Computed values

At the PBEsol level, rhombohedral AgAu2In2Pt (R3m) shows a formation energy of -0.06 eV/atom.
According to r2SCAN, monoclinic Ag2Ba3Sb4 (C2/m) has a formation energy of -0.85 eV/atom.
According to HSE06, tetragonal CdCrGa2Rh4 (P4/mmm) has a formation energy of -0.62 eV/atom.
At the RPA@r2SCAN level, AsAlNSb (P3m1) shows a formation energy of 0.39 eV/atom.